Task: estimate the HSE06-D3(BJ)//r2SCAN+rVV10 result for the reaction C4H10O3P* + H* → BuPO3H2 at a full inhibitor layer of butylphosphonic acid (bound by BuPO3H2 + OH* → PC4H10O3* + H2O; 3.4 per nm²) on a-SiO2 with an OH site density of 4.1 sites/nm² (cell footprint 1.45 nm²) (remark: r2SCAN+rVV10 missed its lab check on layers' densities and losses; one patch of a glass that a learned potential made; other bonds change too; the slab has a lower form).
Answer: ΔE_r (products adsorbed on the surface) 0.89 eV, reaction energy ΔE, products fully separated 3.72 eV and energy cost of desorbing the volatile by-product 2.83 eV

Q: What does r2SCAN meta-GGA give for an O atom (bonded to 2 In and 1 Ga; 3.03 Å from the defect) at interstitial H (charge -1; as a hydroxyl; nearest metals In at 2.6 Å, In at 2.6 Å, In at 2.6 Å, In at 2.8 Å and In at 3.1 Å) in amorphous In-Ga-O with In:Ga = 3:1 (remark: not checked against measurements; a learned potential made the glass; it may ionize in a larger cell; metals trap two of the electrons, and in HSE06 such forms are almost never as stable as charge +1; includes a lasting rearrangement of the glass; without the cell's charged background, about 0.2 eV higher per unit of positive charge; with the core hole its sign may differ)?
A: The O 1s binding energy shift without final-state effects, relative to the O average in the defect-free film is -0.52 eV and the initial-state O 1s core-level binding energy shift relative to the same atom in the defect-free structure is -0.05 eV.

Task: estimate the DFT (PBEsol) result for an Au cluster of 5 atoms on the Si(111) surface, each top Si site bearing a single CH3 (no reaction with the surface) (remark: the same calculation in r2SCAN+rVV10 missed its lab check; a larger cell may hold a lower, longer shape).
Answer: energy of the heaped or upright form less the flat-lying form 0.05 eV

Task: estimate the rev-vdW-DF2 result for HI adsorbed on TiN(111), with a full layer of NH in the places of the next N (coverage 1.08 per nm², intact) (remark: not checked against measurements; an idealized termination; at best metastable, as a reacted form is lower in r2SCAN+rVV10).
Answer: E_ad (negative values indicate attraction to the surface) -0.31 eV

Task: estimate the r2SCAN+rVV10 result for a top Y atom (originally bonded to 8 F) carrying 3 NMe2 (the surface has 3 F fewer) on YF3(010) (1.66 nm² cell) (remark: a state may be metastable).
Answer: Bader net atomic charge (NAC) of Y 2.29 e, combined Bader charge of the ligands -2.01 e, Δz of the Y atom (positive outward) 0.55 Å, minimum Y-surface bond length 2.46 Å and N_b(Y–surface), remaining 6

Task: estimate the DD-RSH-CAM result for phosphorus at an interstitial site in rhombohedral molybdenum disulphide (remark: a lower state may be missing; this method missed its lab check).
Answer: acceptor level (0/-1) above E_v 0.12 eV and acceptor level (0/-1) below E_c 1.26 eV

Q: What does r2SCAN on HSE06 geometries give for the complex formed by a carbon vacancy defect and a silicon vacancy defect in 4H-silicon carbide (4H polytype, charge -1, spin 1/2, on the quasi-cubic site of C and the quasi-cubic site of Si, about Cs symmetry, nucleus: C with 3 Si at 1.82 to 1.84 Å, with the most spin) (remark: in a test radical the isotropic part was over 25% off the all-electron value)?
A: The isotropic ¹³C hyperfine coupling constant is 152 MHz and the dipolar ¹³C hyperfine coupling constant T (A∥ = a_iso + 2T) is 54.4 MHz.

Q: What does rev-vdW-DF2 give for CHC/CoSi(100), Co/Si-terminated surface (1.17 nm² of surface per periodic cell) (remark: not checked against measurements; the surface itself rearranges)?
A: The adlayer formation energy per adsorbate at 6.0/nm², with gaseous CH4 and H2 as reference states is 3.30 eV, the adlayer formation energy per adsorbate at 6.8/nm², with gaseous CH4 and H2 as reference states is 3.36 eV, the adlayer formation energy per adsorbate at 7.7/nm², with gaseous CH4 and H2 as reference states is 3.48 eV, the adlayer formation energy per adsorbate at 9.4/nm², with gaseous CH4 and H2 as reference states is 3.69 eV and the adlayer formation energy per adsorbate at 10.2/nm², with gaseous CH4 and H2 as reference states is 3.75 eV.

Q: What does DD-PBE0 give for interstitial O in amorphous InGaZnO4 (cooling rate of 3 × 10¹² K/s) (at a site where it rests at charge 0 as a peroxide ion, with O bonded to In at 2.19 Å, In at 2.22 Å, Zn at 2.26 Å, and O bonded to Ga at 2.10 Å, Zn at 2.11 Å, Fermi level at the conduction band minimum, against ½O2) (remark: a learned potential made the glass; not checked against measurements, and a related check on crystals missed; a single hole may be bound too weakly; one site in one model)?
A: The formation energy at charge -1 is -0.18 eV.

Q: What does r2SCAN meta-GGA give for wurtzite AlN with Zn on 8.33% of the cation sites and Ti on 8.33% of the cation sites (stress-free, one quasi-random Al40Zn4Ti4N48 cell, single domain) (remark: not checked against measurements)?
A: The elastic stiffness coefficient c11 (Voigt notation) is 372 GPa, the elastic stiffness coefficient c12 (Voigt notation) is 142 GPa, the elastic stiffness coefficient c13 (Voigt notation) is 114 GPa, the elastic stiffness coefficient c33 (Voigt notation) is 331 GPa and the elastic stiffness coefficient c44 (Voigt notation) is 110 GPa.

Task: estimate the optB88-vdW//rev-vdW-DF2 result for RuO2 adsorbed on Ru(0001) already carrying 3.9 O adatoms per square nanometre (1.02 nm² of surface per periodic cell) (remark: the same calculation in rev-vdW-DF2 missed its lab check on clean surfaces; the layer rearranges into a higher form than its reference, and a lower one may exist).
Answer: adsorption energy, with more negative values meaning stronger binding -4.27 eV and ΔE_ads relative to the clean surface (positive = weaker adsorption) 0.68 eV

Q: What does HSE06 hybrid DFT give for magnesium incorporated on the hafnium sublattice in monoclinic hafnia (space group P21/c, monoclinic) (M_tot = 0 μ_B at q = 0, M_tot = 1 μ_B at q = -1) (remark: one charge is never the lowest (negative U))?
A: The acceptor level (0/-1) above E_v is 1.63 eV and the acceptor level (0/-1) below E_c is 4.09 eV.

Task: estimate the HSE06 hybrid DFT result for an O atom (bonded to 2 Si at 1.63 to 1.64 Å with an angle of 138°; 2.7 Å from the defect's centre; 3.7 Å into the amorphous SiO2 from the interface) at interstitial C (charge 0; 4.7 Å into the amorphous SiO2 from the interface) in a stack of SiO2/4H-SiC(11-20) interface (remark: one small model of the interface).
Answer: ground-state intrinsic atomic orbital (IAO) charge on the oxygen atom -0.91 e

Task: estimate the HSE06 hybrid DFT result for O at an interstitial site in amorphous In-Ga-Zn oxide (In:Ga:Zn = 1:1:2 at. ratio) (peroxide-type site, coordination in charge state 0: O_a (Ga 1.89 Å, Ga 1.97 Å), O_b (Zn 2.10 Å, In 2.14 Å)) (remark: a learned potential made the glass; not checked against measurements, and a related check on crystals missed; a single hole may be bound too weakly; one site in one model; includes a lasting rearrangement of the glass).
Answer: double acceptor level (-1/-2) below E_c 1.44 eV and double acceptor level (-1/-2) above E_v 1.13 eV

Task: estimate the r2SCAN+rVV10 result for rock salt AlN with Er on 33.3% of the cation sites (stress-free, one quasi-random Al32Er16N48 cell) (remark: not checked against measurements).
Answer: lattice constant a 4.421 Å

Task: estimate the transition-state theory on r2SCAN-D4//PBE0-D3(BJ) result for the gas-phase reaction SiH2Br2 + NH3 → SiHBr2(NH2) + H2 (remark: not checked against measurements; the barrier from the reactants' complex may be much higher).
Answer: log10 of the pseudo-first-order rate constant in s⁻¹ at 100 Pa of co-reactant and 200 °C -11.5, log10 of the pseudo-first-order rate constant in s⁻¹ at 100 Pa of co-reactant and 300 °C -9.0 and log10 of the pseudo-first-order rate constant in s⁻¹ at 100 Pa of co-reactant and 400 °C -7.2